First-principles data

1. stannite ZnCu₂SiTe₄, -2.4% biaxial strain in the (100) plane: r²SCAN+D3(BJ) computed E_gap 0.42 eV [experiment: unstrained ZnCu2SiTe4 (stannite, I-42m): band gap = 1.47 eV (300 K, direct)]
2. BaAu3Ga in I4mm: HSE06 computed E_gap 0.00 eV
3. Ti4Fe in I4/m, +1.6% biaxial strain in the (001) plane: r²SCAN average DOS within approximately ±0.2 eV of the Fermi level 1.205 states/eV per atom, E_strain 6.105 meV/atom, mean in-plane stress σ_∥ (positive = tensile) 3.950 GPa
4. PdLaAsF in P4/nmm: PBEsol softest optical mode frequency at q = 0 (negative if unstable) 73.81 1/cm